DFT results

Crystal, Symmetry, Theory, Remark, Result
AuLaBaSe3, P21/m, r2SCAN+rVV10, -, elastic constant C11 58.8 GPa; elastic constant C12 32.5 GPa; elastic constant C13 32.2 GPa; elastic constant C22 96.9 GPa; elastic constant C23 27.0 GPa; elastic constant C33 79.0 GPa
FeHfMgSc, P4mm, r²SCAN, "metallic, and in good metals electrons carry most of the heat", bulk-to-shear modulus ratio 1.97; speed of longitudinal sound waves 4.29 km s⁻¹; transverse acoustic velocity 2.36 km s⁻¹; vm 2.63 km s⁻¹; T_Debye 291 K; κ_min 0.69 W m⁻¹ K⁻¹